First-principles data

GFN1-xTB (tight binding) run on orthorhombic MoNbSe8W2 [Pmm2], +0.75% biaxial strain in the (010) plane (remark: doubtful: the average over energy may be far from the value at the Fermi level itself, and can even change the other way) finished: density of electronic states g(E) within roughly 0.4 eV on either side of the Fermi level = 0.308 states/eV per atom
DFT (PBEsol) run on monoclinic IrNi4Pt3Si8 [Pm], -0.8% uniaxial strain along [100] finished: density of electronic states g(E) within roughly 0.4 eV on either side of the Fermi level = 0.267 states/eV per atom, strain energy per atom = 0.656 meV/atom, uniaxial stress σ (positive in tension) = -1.966 GPa
optB88-vdW run on monoclinic NbTaW2 [C2/m], C2/m order with 44% unlike pairs finished: density of electronic states g(E) within roughly 0.4 eV on either side of the Fermi level = 0.703 states/eV per atom
DFT (PBEsol) run on orthorhombic Nb2PdPtSi2 [Pmn21], +3% biaxial strain in the (001) plane, other dimensions held finished: density of electronic states g(E) within roughly 0.4 eV on either side of the Fermi level = 0.587 states/eV per atom, strain energy per atom = 37.83 meV/atom, average in-plane normal stress (+ tensile, − compressive) = 12.85 GPa